Relaxed structures from a DFT study of interstitial C at the ⟨100⟩ edge dislocation in W (Im-3m)

They can include metastable forms and reference structures, such as a clean host or a free molecule. Learned potentials proposed many of the starting structures, and made any amorphous part.

The defect in the dipole's cell (CW588), relaxed in PBEsol with the first 384 atoms held:
589
Lattice="33.445 0 0 0.0809 31.2054 2.2307 0 0 8.9226" pbc="T T T"
W 2.45 0.112 2.232
W 5.795 0.27 2.232
W 12.425 0.322 2.232
W 9.115 0.389 2.233
W 0.664 2.185 2.232
W 3.999 2.333 2.232
W 7.396 2.539 2.232
W 10.779 2.627 2.232
W 29.096 4.163 2.231
W 16.137 4.323 2.232
W 32.348 4.284 2.231
W 2.171 4.414 2.232
W 12.809 4.541 2.233
W 5.481 4.56 2.232
W 8.957 4.834 2.232
W 21.084 6.326 2.231
W 24.266 6.288 2.231
W 27.449 6.329 2.231
W 17.896 6.437 2.232
W 30.641 6.422 2.231
W 0.392 6.541 2.232
W 14.69 6.59 2.232
W 3.595 6.667 2.232
W 11.393 6.681 2.233
W 6.807 6.814 2.232
W 22.718 8.534 2.231
W 25.854 8.534 2.232
W 19.59 8.608 2.232
W 28.993 8.598 2.231
W 16.487 8.743 2.232
W 32.126 8.707 2.232
W 1.792 8.837 2.232
W 13.454 8.913 2.232
W 4.85 8.987 2.232
W 7.802 9.185 2.233
W 10.563 9.183 2.232
W 21.205 10.814 2.231
W 24.3 10.77 2.231
W 27.401 10.803 2.231
W 18.135 10.932 2.232
W 30.495 10.9 2.231
W 0.12 11.032 2.232
W 15.109 11.109 2.232
W 3.159 11.185 2.232
W 12.132 11.34 2.232
W 6.156 11.366 2.233
W 9.147 11.52 2.232
W 22.769 13.034 2.231
W 25.846 13.027 2.231
W 19.71 13.134 2.232
W 28.918 13.105 2.231
W 31.969 13.237 2.232
W 16.683 13.304 2.232
W 1.557 13.392 2.232
W 13.679 13.516 2.232
W 4.576 13.559 2.232
W 7.603 13.698 2.233
W 10.657 13.694 2.232
W 21.245 15.331 2.231
W 24.306 15.262 2.231
W 27.367 15.314 2.231
W 30.408 15.446 2.232
W 18.22 15.505 2.232
W 33.437 15.603 2.232
W 15.21 15.702 2.232
W 3.022 15.76 2.233
W 6.063 15.893 2.233
W 9.124 15.944 2.233
W 12.184 15.875 2.233
W 31.872 17.814 2.232
W 1.46 17.969 2.232
W 4.512 18.101 2.233
W 13.72 18.072 2.232
W 7.584 18.179 2.233
W 10.661 18.172 2.233
W 33.31 20.174 2.232
W 2.935 20.306 2.233
W 6.028 20.403 2.233
W 9.13 20.437 2.233
W 12.224 20.392 2.233
W 1.303 22.499 2.233
W 4.436 22.608 2.233
W 7.576 22.673 2.232
W 10.712 22.672 2.233
W 2.789 24.784 2.233
W 5.981 24.877 2.233
W 9.164 24.918 2.233
W 1.082 26.922 2.233
W 4.334 27.044 2.233
W 7.571 27.131 2.233
W 10.794 27.138 2.233
W 2.628 29.161 2.232
W 5.926 29.295 2.233
W 9.198 29.371 2.233
W 0.782 0.036 4.463
W 4.119 0.189 4.463
W 7.46 0.346 4.463
W 10.766 0.388 4.463
W 32.454 2.115 4.462
W 2.324 2.257 4.463
W 5.684 2.424 4.463
W 12.457 2.529 4.462
W 9.075 2.605 4.463
W 30.719 4.221 4.462
W 0.532 4.348 4.462
W 14.488 4.428 4.463
W 3.808 4.481 4.462
W 7.179 4.674 4.463
W 10.594 4.912 4.462
W 22.674 6.297 4.462
W 25.855 6.3 4.462
W 19.489 6.374 4.462
W 29.042 6.37 4.462
W 16.29 6.512 4.463
W 32.237 6.48 4.462
W 1.988 6.603 4.462
W 5.187 6.731 4.463
W 13.061 6.655 4.463
W 8.479 6.904 4.462
W 24.284 8.525 4.462
W 21.151 8.563 4.462
W 27.423 8.559 4.462
W 30.56 8.65 4.462
W 18.032 8.67 4.462
W 0.24 8.77 4.463
W 14.951 8.826 4.463
W 3.329 8.908 4.463
W 11.968 9.009 4.462
W 6.335 9.067 4.464
W 9.197 9.36 4.463
W 22.75 10.782 4.462
W 25.85 10.777 4.462
W 28.95 10.845 4.462
W 19.666 10.865 4.462
W 16.614 11.014 4.463
W 32.033 10.962 4.462
W 1.644 11.107 4.463
W 13.614 11.212 4.463
W 4.661 11.273 4.463
W 7.637 11.475 4.463
W 10.658 11.481 4.463
W 24.307 13.019 4.462
W 21.236 13.073 4.462
W 27.384 13.057 4.462
W 18.192 13.211 4.462
W 30.446 13.166 4.462
W 0.043 13.313 4.463
W 15.179 13.408 4.463
W 3.068 13.475 4.463
W 6.085 13.639 4.463
W 12.176 13.619 4.463
W 9.13 13.722 4.463
W 22.773 15.28 4.462
W 25.84 15.273 4.462
W 19.729 15.409 4.462
W 28.889 15.375 4.462
W 31.923 15.524 4.463
W 16.715 15.603 4.463
W 1.507 15.683 4.463
W 4.54 15.831 4.463
W 13.7 15.797 4.463
W 7.59 15.933 4.464
W 10.656 15.926 4.463
W 30.362 17.732 4.463
W 33.387 17.894 4.463
W 2.984 18.04 4.463
W 15.238 17.995 4.463
W 12.194 18.133 4.463
W 6.046 18.15 4.464
W 9.123 18.187 4.464
W 31.786 20.1 4.463
W 1.396 20.244 4.463
W 4.48 20.361 4.463
W 7.579 20.429 4.463
W 10.68 20.424 4.464
W 33.19 22.437 4.463
W 2.869 22.557 4.463
W 6.007 22.647 4.463
W 12.279 22.643 4.463
W 9.146 22.681 4.463
W 1.193 24.726 4.463
W 4.387 24.836 4.464
W 7.574 24.906 4.463
W 10.756 24.91 4.463
W 2.711 26.986 4.463
W 5.955 27.093 4.463
W 9.185 27.148 4.463
W 0.975 29.091 4.463
W 4.28 29.231 4.463
W 7.566 29.345 4.463
W 10.829 29.363 4.463
W 32.647 31.17 4.463
W 2.45 0.112 6.693
W 5.795 0.27 6.694
W 12.425 0.322 6.694
W 9.115 0.389 6.694
W 0.664 2.185 6.693
W 3.999 2.333 6.693
W 7.396 2.539 6.694
W 10.779 2.627 6.694
W 29.096 4.163 6.693
W 16.137 4.323 6.693
W 32.348 4.284 6.693
W 2.171 4.414 6.693
W 12.809 4.541 6.694
W 5.481 4.56 6.694
W 8.957 4.834 6.694
W 21.084 6.326 6.693
W 24.266 6.288 6.693
W 27.449 6.329 6.693
W 17.896 6.437 6.693
W 30.641 6.422 6.693
W 0.392 6.541 6.693
W 14.69 6.59 6.693
W 3.595 6.667 6.693
W 11.393 6.681 6.694
W 6.807 6.814 6.693
W 22.718 8.534 6.693
W 25.854 8.534 6.693
W 19.59 8.608 6.693
W 28.993 8.598 6.693
W 16.487 8.743 6.693
W 32.126 8.707 6.693
W 1.792 8.837 6.693
W 13.454 8.913 6.693
W 4.85 8.987 6.694
W 7.802 9.185 6.694
W 10.563 9.183 6.694
W 21.205 10.814 6.693
W 24.3 10.77 6.692
W 27.401 10.803 6.693
W 18.135 10.932 6.693
W 30.495 10.9 6.693
W 0.12 11.032 6.693
W 15.109 11.109 6.693
W 3.159 11.185 6.693
W 12.132 11.34 6.693
W 6.156 11.366 6.694
W 9.147 11.52 6.694
W 22.769 13.034 6.693
W 25.846 13.027 6.693
W 19.71 13.134 6.693
W 28.918 13.105 6.693
W 31.969 13.237 6.693
W 16.683 13.304 6.693
W 1.557 13.392 6.693
W 13.679 13.516 6.694
W 4.576 13.559 6.694
W 7.603 13.698 6.694
W 10.657 13.694 6.694
W 21.245 15.331 6.693
W 24.306 15.262 6.693
W 27.367 15.314 6.692
W 30.408 15.446 6.693
W 18.22 15.505 6.693
W 33.437 15.603 6.694
W 15.21 15.702 6.693
W 3.022 15.76 6.694
W 6.063 15.893 6.694
W 9.124 15.944 6.694
W 12.184 15.875 6.694
W 31.872 17.814 6.693
W 1.46 17.969 6.694
W 4.512 18.101 6.694
W 13.72 18.072 6.694
W 7.584 18.179 6.694
W 10.661 18.172 6.694
W 33.31 20.174 6.694
W 2.935 20.306 6.694
W 6.028 20.403 6.694
W 9.13 20.437 6.694
W 12.224 20.392 6.694
W 1.303 22.499 6.694
W 4.436 22.608 6.694
W 7.576 22.673 6.694
W 10.712 22.672 6.694
W 2.789 24.784 6.694
W 5.981 24.877 6.694
W 9.164 24.918 6.694
W 1.082 26.922 6.694
W 4.334 27.044 6.694
W 7.571 27.131 6.694
W 10.794 27.138 6.694
W 2.628 29.161 6.694
W 5.926 29.295 6.694
W 9.198 29.371 6.694
W 0.782 0.036 8.924
W 4.119 0.189 8.924
W 7.46 0.346 8.925
W 10.766 0.388 8.925
W 32.454 2.115 8.924
W 2.324 2.257 8.924
W 5.684 2.424 8.925
W 12.457 2.529 8.924
W 9.075 2.605 8.925
W 30.719 4.221 8.924
W 0.532 4.348 8.924
W 14.488 4.428 8.925
W 3.808 4.481 8.924
W 7.179 4.674 8.924
W 10.594 4.912 8.924
W 22.674 6.297 8.924
W 25.855 6.3 8.924
W 19.489 6.374 8.924
W 29.042 6.37 8.923
W 16.29 6.512 8.924
W 32.237 6.48 8.924
W 1.988 6.603 8.924
W 5.187 6.731 8.925
W 13.061 6.655 8.925
W 8.479 6.904 8.924
W 24.284 8.525 8.924
W 21.151 8.563 8.924
W 27.423 8.559 8.924
W 30.56 8.65 8.924
W 18.032 8.67 8.924
W 0.24 8.77 8.924
W 14.951 8.826 8.924
W 3.329 8.908 8.924
W 11.968 9.009 8.924
W 6.335 9.067 8.925
W 9.196 9.36 8.925
W 22.75 10.782 8.924
W 25.85 10.777 8.924
W 28.95 10.845 8.924
W 19.666 10.865 8.924
W 16.614 11.014 8.925
W 32.033 10.962 8.924
W 1.644 11.107 8.925
W 13.614 11.212 8.924
W 4.661 11.273 8.925
W 7.637 11.475 8.925
W 10.658 11.481 8.925
W 24.307 13.019 8.924
W 21.236 13.073 8.924
W 27.384 13.057 8.924
W 18.192 13.211 8.924
W 30.446 13.166 8.924
W 0.043 13.313 8.925
W 15.179 13.408 8.924
W 3.068 13.475 8.924
W 6.085 13.639 8.925
W 12.176 13.619 8.925
W 9.13 13.722 8.925
W 22.773 15.28 8.924
W 25.84 15.273 8.924
W 19.729 15.409 8.924
W 28.889 15.375 8.924
W 31.923 15.524 8.924
W 16.715 15.603 8.924
W 1.507 15.683 8.924
W 4.54 15.831 8.924
W 13.7 15.797 8.924
W 7.59 15.933 8.924
W 10.656 15.926 8.924
W 30.362 17.732 8.923
W 33.387 17.894 8.923
W 2.984 18.04 8.924
W 15.238 17.995 8.924
W 12.194 18.133 8.924
W 6.046 18.15 8.924
W 9.123 18.187 8.924
W 31.786 20.1 8.923
W 1.396 20.244 8.924
W 4.48 20.361 8.924
W 7.579 20.429 8.924
W 10.68 20.424 8.924
W 33.19 22.437 8.924
W 2.869 22.557 8.924
W 6.007 22.647 8.924
W 12.279 22.643 8.924
W 9.146 22.681 8.924
W 1.193 24.726 8.924
W 4.387 24.836 8.924
W 7.574 24.906 8.924
W 10.756 24.91 8.924
W 2.711 26.986 8.924
W 5.955 27.093 8.924
W 9.185 27.148 8.924
W 0.975 29.091 8.924
W 4.28 29.231 8.924
W 7.566 29.345 8.924
W 10.829 29.363 8.924
W 32.647 31.17 8.924
W 15.814 0.07 2.233
W 24.232 1.833 2.232
W 20.968 1.891 2.232
W 27.504 1.911 2.232
W 30.802 2.047 2.232
W 17.655 2.073 2.233
W 14.271 2.311 2.232
W 22.637 4.067 2.232
W 25.859 4.074 2.232
W 19.402 4.164 2.232
W 22.773 17.514 2.231
W 25.826 17.51 2.231
W 28.853 17.647 2.231
W 19.75 17.69 2.231
W 16.747 17.9 2.232
W 24.284 19.69 2.232
W 27.275 19.841 2.231
W 21.297 19.863 2.232
W 30.272 20.019 2.232
W 18.316 20.092 2.232
W 15.29 20.272 2.232
W 22.874 22.016 2.231
W 25.634 22.023 2.231
W 28.591 22.213 2.232
W 19.962 22.28 2.232
W 31.643 22.368 2.232
W 16.929 22.456 2.232
W 13.833 22.596 2.232
W 21.855 24.417 2.23
W 26.682 24.372 2.232
W 29.855 24.534 2.232
W 18.688 24.598 2.232
W 33.043 24.665 2.232
W 15.515 24.768 2.232
W 12.34 24.88 2.232
W 24.715 26.328 2.231
C 22.629 26.399 2.232
W 27.991 26.641 2.231
W 20.502 26.672 2.231
W 31.269 26.792 2.232
W 17.263 26.883 2.232
W 14.018 27.047 2.232
W 22.624 28.57 2.231
W 26.056 28.667 2.231
W 19.121 28.921 2.232
W 29.443 28.878 2.232
W 32.768 29.023 2.232
W 15.76 29.144 2.232
W 12.458 29.32 2.232
W 24.321 30.816 2.231
W 20.993 30.899 2.232
W 27.644 30.942 2.232
W 30.984 31.098 2.232
W 17.593 31.154 2.232
W 22.762 26.354 4.395
W 14.097 0.208 4.463
W 22.602 1.84 4.462
W 25.862 1.858 4.462
W 19.316 1.974 4.462
W 29.149 1.977 4.462
W 15.968 2.185 4.463
W 21.023 4.103 4.462
W 24.245 4.058 4.462
W 27.474 4.113 4.462
W 17.77 4.24 4.462
W 24.299 17.486 4.462
W 21.255 17.589 4.462
W 27.343 17.568 4.461
W 18.251 17.797 4.463
W 22.775 19.73 4.462
W 25.792 19.736 4.462
W 28.77 19.931 4.463
W 19.813 19.991 4.464
W 16.812 20.189 4.462
W 13.761 20.34 4.463
W 24.24 21.866 4.465
W 27.105 22.132 4.462
W 21.457 22.187 4.46
W 30.108 22.294 4.462
W 18.468 22.373 4.465
W 15.391 22.534 4.463
W 24.985 24.325 4.494
W 20.339 24.543 4.472
W 28.264 24.467 4.465
W 31.449 24.602 4.463
W 17.123 24.69 4.466
W 13.934 24.832 4.463
W 26.309 26.535 4.488
W 29.638 26.725 4.463
W 18.909 26.783 4.467
W 32.903 26.859 4.463
W 15.648 26.971 4.463
W 12.405 27.105 4.463
W 24.364 28.591 4.466
W 20.923 28.701 4.466
W 27.764 28.787 4.463
W 17.444 29.032 4.464
W 31.111 28.952 4.462
W 14.107 29.241 4.463
W 22.659 30.812 4.458
W 25.973 30.86 4.462
W 19.32 31.013 4.463
W 29.315 31.021 4.463
W 15.814 0.07 6.692
W 24.231 1.833 6.692
W 20.968 1.891 6.692
W 27.504 1.911 6.692
W 30.802 2.047 6.693
W 17.655 2.073 6.692
W 14.271 2.311 6.694
W 22.637 4.068 6.692
W 25.859 4.074 6.693
W 19.402 4.164 6.693
W 22.774 17.515 6.693
W 25.826 17.51 6.693
W 28.853 17.646 6.693
W 19.751 17.689 6.693
W 16.747 17.901 6.693
W 24.284 19.693 6.693
W 27.275 19.838 6.692
W 21.297 19.865 6.693
W 30.272 20.019 6.693
W 18.319 20.096 6.693
W 15.292 20.272 6.693
W 22.867 22.023 6.693
W 25.635 22.023 6.693
W 28.588 22.215 6.693
W 19.972 22.297 6.693
W 31.642 22.367 6.693
W 16.936 22.461 6.693
W 13.835 22.596 6.693
W 26.641 24.388 6.693
W 22.021 24.508 6.692
W 29.85 24.536 6.693
W 18.723 24.62 6.693
W 33.043 24.665 6.693
W 15.521 24.768 6.693
W 12.341 24.88 6.693
W 24.4 26.36 6.692
W 27.982 26.645 6.693
W 20.622 26.664 6.693
W 31.27 26.793 6.693
W 17.276 26.887 6.693
W 14.02 27.047 6.693
W 22.639 28.576 6.693
W 26.03 28.655 6.693
W 19.143 28.899 6.693
W 29.443 28.877 6.693
W 32.768 29.023 6.693
W 15.762 29.143 6.693
W 12.459 29.32 6.693
W 24.312 30.81 6.693
W 21.003 30.888 6.693
W 27.633 30.934 6.693
W 17.605 31.147 6.693
W 30.982 31.098 6.693
W 14.096 0.208 8.924
W 22.602 1.841 8.923
W 25.864 1.86 8.923
W 19.311 1.976 8.923
W 29.151 1.976 8.924
W 15.966 2.186 8.924
W 21.023 4.102 8.924
W 24.246 4.058 8.923
W 27.474 4.112 8.923
W 17.77 4.24 8.924
W 24.299 17.486 8.923
W 21.255 17.589 8.924
W 27.343 17.568 8.924
W 18.251 17.797 8.923
W 22.775 19.73 8.923
W 25.792 19.736 8.924
W 28.77 19.931 8.923
W 19.813 19.991 8.921
W 16.812 20.189 8.923
W 13.761 20.34 8.924
W 24.24 21.865 8.92
W 27.105 22.132 8.923
W 21.457 22.186 8.926
W 30.108 22.294 8.924
W 18.468 22.373 8.921
W 15.391 22.534 8.924
W 24.984 24.325 8.892
W 20.339 24.543 8.913
W 28.264 24.467 8.92
W 31.449 24.602 8.924
W 17.122 24.69 8.92
W 13.934 24.832 8.923
W 26.309 26.534 8.897
W 29.638 26.725 8.924
W 18.909 26.782 8.919
W 32.903 26.858 8.924
W 15.648 26.971 8.923
W 12.405 27.105 8.924
W 24.363 28.591 8.92
W 20.923 28.701 8.92
W 27.764 28.787 8.923
W 17.444 29.032 8.922
W 31.111 28.952 8.924
W 14.107 29.241 8.924
W 22.659 30.812 8.927
W 25.973 30.86 8.923
W 19.319 31.013 8.922
W 29.315 31.021 8.923
W 22.763 26.354 8.99
